Computed values

α-cristobalite SiO2(101) surface with 4.9 single silanol groups/nm², reaction Zr-O-H* + TiCl4 → Zr-O-TiCl3* + HCl (next cycle's ligand exchange; following O-H* + ZrCl4 → O-ZrCl3* + HCl and then O-ZrCl3* + H2O → O-ZrCl2(OH)* + HCl and then O-ZrCl2(OH)* + H2O → O-ZrCl(OH)2* + HCl and then O-ZrCl(OH)2* + H2O → O-Zr(OH)3* + HCl; the grafted Zr is bonded to one O and one OH of the surface), 1.63 nm² surface cell; r2SCAN+rVV10 (remark: other bonds change too); change in the supercell dipole moment along the outward surface normal from the pre-reaction surface to the TS: -0.70 e Å; top of the slab's occupied states referenced to vacuum after the step once any gaseous product has left: -7.69 eV; slab LUMO energy relative to vacuum after the reaction step (any gaseous product removed): -4.16 eV; change in outward dipole moment per cell from the pre-reaction to the post-reaction surface (any gaseous product removed): -0.55 e Å
(100) germanium with a 2×1 dimer reconstruction and every dimer atom singly H-terminated, etch step (*Ge)2(*GeH)GeCl + H2O(g) → (*Ge)2GeCl(OH) + *GeH2 (H2O breaking the Ge-Ge dimer bond), 1.28 nm² supercell; r2SCAN+rVV10; Δμz per cell (TS − initial surface, z pointing out of the surface): 0.40 e Å; Hirshfeld (stockholder) charge of the reacting oxygen atom in the activated complex: -0.17 e; Hirshfeld (stockholder) charge of the reacting hydrogen atom in the activated complex: 0.10 e; outward dipole moment of the cell with the products adsorbed, relative to the unreacted surface: 0.16 e Å
Si(100)-(2×1), with one H on each dimer atom, etch step Br2(g) → Br (on a further Si and a further Si) + Br (on a further Si), with the surface's Si-Si parted (the first reaction of Br2 near the Si-Si back bond of (*Si)2SiBr2; once the site has reacted with 1 HBr), 1.18 nm² cell; r2SCAN+rVV10; Δμz per cell (TS − initial surface, z pointing out of the surface): -0.43 e Å; outward dipole moment of the cell with the products adsorbed, relative to the unreacted surface: -0.28 e Å
otherwise adsorbate-free Si(001)(2×1) whose topmost atomic layer is Ge, reaction SnH2* → SnH* + H* (decomposition of an adsorbed fragment; the group's H moves to a surface Ge atom that is bonded to its site) bridging neighbouring atoms of two dimers in one row (Ge and Ge), 2.36 nm² surface cell; r2SCAN+rVV10 (remark: the reference surface relaxed to a lower form); change in the supercell dipole moment along the outward surface normal from the pre-reaction surface to the TS: 0.02 e Å; Hirshfeld net atomic charge of the reacting germanium in the activated complex: 0.10 e; Hirshfeld net atomic charge of the reacting tin in the activated complex: 0.28 e; Hirshfeld net atomic charge of the reacting hydrogen in the activated complex: -0.10 e; Δμz (outward), adsorbed-product state minus pre-step surface: -0.02 e Å
AlN(11-20) (clean surface), reaction GaCl3(g) → GaCl2* + Cl* (dissociative adsorption; GaCl2 goes to the Al atom and Cl to the N atom) at two bonded surface atoms (bare Al and bare N), 1.07 nm² surface cell; r2SCAN+rVV10; change in the supercell dipole moment along the outward surface normal from the pre-reaction surface to the TS: -0.30 e Å